Calculated properties

compound & space group & case & functional & remark & result & observed \\
\hline
Cu$_2$SiSeTe$_2$ & Cmc2$_1$ & - & PBEsol & - & atomic volume 23.6 Å^3/atom & - \\
GaGeSe & R-3m & - & SCAN+rVV10 & - & m$_e$* 0.09 m₀ & - \\
HfPtPd2Te8 & P3m1 & neutral Pd interstitial, 36-atom cell, from the pure elements & r²SCAN-L & doubtful: it includes the strain energy of another functional's geometry & E$_{form}$ -0.06 eV & - \\
LaAu$_2$ & Imma & (110) face, 7.8 Å thick film & r²SCAN & - & electron work function 3.35 eV & - \\
PbTa$_2$V$_2$O$_{11}$ & R-3m & - & rSCAN & - & median energy of optical excitations 6.526 eV & - \\
La$_4$GeBiTe$_2$ & P2/m & In$_{\mathrm{Bi}}$ defect, 1 out of 4 & PET-MAD-S 1.6 (machine-learned potential) & - & substitution energy 2.64 eV & - \\
BaH$_5$O$_3$Br & P4/nmm & S$_{\mathrm{Br}}$ defect, 1 out of 4 & PET-OMat-S+D3(BJ) (machine-learned potential) & - & substitution energy 2.70 eV & - \\
ordered Zn$_{0.375}$Cd$_{0.625}$Se$_{0.125}$Te$_{0.875}$ & Pmm2 & - & WC & doubtful: it includes the strain energy of another functional's geometry & alloy formation enthalpy from the Pmm2 parent compounds Zn$_8$SeTe$_7$ and Cd$_8$SeTe$_7$ 8.798 meV/atom & - \\
CoAg$_3$TiAl$_3$ & P2 & - & PBEsol & - & reflectance (589 nm) 60.23 %; refractive index n (λ = 589 nm) 3.485; extinction coefficient at 589 nm 3.865; refractive index n (λ = 193 nm) 1.075; extinction coefficient at 193 nm 1.928 & - \\
NpCo$_2$ & Fd-3m & V$_{\mathrm{Co}}$ (q = 0) defect, 24-atom supercell & r²SCAN & doubtful & N(E) within ~0.4 eV of E$_F$ 1.525 states/eV per atom; spin polarisation in the vicinity of the Fermi level 47.08 %; net spin magnetisation per cell 14.83 μ_B; maximum atom-resolved spin moment 3.515 μ_B & - \\
RuRh$_2$ & P-3m1 & (11-20) face, 5.3 Å thick film & HSE06 & - & theoretical E$_g$ 0.00 eV & - \\
Hf$_2$NiAsP & P6$_3$/mmc & (10-10) face, 13.0 Å thick film & HISS & - & N(E) within ~0.2 eV of E$_F$ 0.229 states/eV per atom & - \\
BaPdIn & C2/m & (001) surface, 11.4 Å film & HISS & - & N(E) within ~0.2 eV of E$_F$ 0.481 states/eV per atom & - \\
La$_2$ScRh$_4$Ge$_3$ & C222 & Sb$_{\mathrm{Ge}}$ defect (8-fold site), 1 out of 9 & PBEsol & - & N(E) within ~0.4 eV of E$_F$ 0.588 states/eV per atom & - \\
CaMn$_4$Ge$_6$ & I-42m & - & PBEsol & - & N(E) within ~0.4 eV of E$_F$ 0.681 states/eV per atom; spin polarisation in the vicinity of the Fermi level -39.97 %; maximum atom-resolved spin moment 1.498 μ_B & - \\
Rb2AsP2 & Fmmm & neutral Rb vacancy (8-fold site), 50-atom cell & HSE06 & doubtful & net spin magnetisation per cell 1 μ_B & - \\
Fe$_3$Ga$_2$ & R-3m & (10-11) face, 10.1 Å thick film & HSE06 & - & N(E) within ~0.2 eV of E$_F$ 0.254 states/eV per atom; spin polarisation in the vicinity of the Fermi level 5.69 %; maximum atom-resolved spin moment 3.189 μ_B & - \\
Zr$_5$TiZn$_6$ & Cmmm & Ti$_{\mathrm{Zn}}$ (q = 0) defect (next to 1 Ti, 6 Zn and 7 Zr), 36-atom supercell & LDA & - & N(E) within ~0.4 eV of E$_F$ 0.790 states/eV per atom & - \\
Nb$_5$S$_2$ & P-1 & - & r²SCAN & - & a-axis lattice constant 5.571 angstrom; unit-cell edge length b 5.973 angstrom; c lattice constant 7.476 angstrom & - \\
TaV$_3$Pd$_4$ & I4mm & - & PET-OMat-S (machine-learned potential) & - & formation energy from the elements -0.22 eV/atom & - \\
LaFeCN & P4/nmm & (100) face, 7.2 Å thick film & r²SCAN & - & N(E) within ~0.2 eV of E$_F$ 0.497 states/eV per atom & - \\
Rb$_4$Hg$_2$O & C2/m & (110) face, 4.1 Å thick film & PBEsol & - & theoretical E$_g$ 0.00 eV & - \\
FeCoNi2 & P-3m1 & (10-10) surface, 8.5 Å film & r²SCAN & - & magnetic moment 1.51 Bohr magnetons per atom & - \\
Pd$_5$Ni & C2/m & - & AM05 & - & magnetic moment 0.43 Bohr magnetons per atom & - \\
Y8P3Se4S & R-3m & neutral P interstitial, 32-atom cell & HSE12s & - & N(E) within ~0.4 eV of E$_F$ 0.233 states/eV per atom & - \\
GeS$_2$ (germanium disulfide) & P4$_2$/nmc & - & rev-vdW-DF2 & - & theoretical largest gap near E$_F$ 0.950 eV; theoretical electronic gap between occupied and empty levels 0.950 eV & GeS2 (phase not stated): band gap = 3.4 eV \\
CaPt3Al2 & P6/mmm & - & r²SCAN & - & VRH shear modulus G 77.91 GPa; modulus of elasticity (Hill average) 198.7 GPa; elastic stiffness constant C$_{11}$ 248.2 GPa; elastic stiffness constant C$_{12}$ 73.21 GPa; elastic stiffness constant C$_{13}$ 104.5 GPa; elastic stiffness constant C$_{33}$ 272.8 GPa & - \\
Zn6S5Se & C222 & neutral S vacancy (site 2 of 3), 24-atom cell & HSE06 & - & theoretical largest gap near E$_F$ 2.509 eV; theoretical electronic gap between occupied and empty levels 2.509 eV & - \\
Mn$_3$Fe & P6$_3$/mmc & (10-11) face, 11.5 Å thick film & LDA & - & electron work function 4.50 eV & - \\
EuPd$_3$ & - & (111)-cut slab, with a thickness of about 7 Å & r²SCAN & - & magnetic moment 1.63 Bohr magnetons per atom & - \\
RuB (ruthenium monoboride) & Immm & - & r²SCAN & - & N(E) within ~0.2 eV of E$_F$ 0.293 states/eV per atom; average band velocity magnitude at E$_F$ 6.508 10⁵ m/s & - \\
Nb$_2$MoRu & P4/mmm & Ru$_{\mathrm{Mo}}$ (q = 0) defect, vs. pure elements, 32 atoms/cell & HSE06 & doubtful: it includes the strain energy of another functional's geometry & E$_{form}$ -0.17 eV & - \\